First-principles data

Hf2Ta3Ge4 (P21/c), Sb substituting for Ge (next to 1 Ge, 4 Hf and 4 Ta), 1 in 16 / HSE06 / substitution energy 1.45 eV